KBaSbO4 [P4/nmm] by HSE06, on r2SCAN+rVV10's cells → change in the HSE06 band gap for 1% of stretch in the plane -86 meV